{"formula": "orthorhombic Sc1 Se1 Te1 (010)", "sg": "No. 63", "case": "film 7.2 angstroms in thickness", "xc": "r²SCAN", "mean distance to the nearest neighbour [Å]": 2.779, "distance between the film's outermost nuclei [Å]": 6.019, "shortest distance between two atoms [Å]": 2.736}
{"formula": "monoclinic I6 Mg1 Pb2", "sg": "No. 12", "case": "2D form, 1-layer", "xc": "HSE06+D3", "mean distance to the nearest neighbour [Å]": 3.060, "height between the outermost atoms [Å]": 3.862, "lattice constant a [Å]": 4.424, "lattice constant b [Å]": 23.46}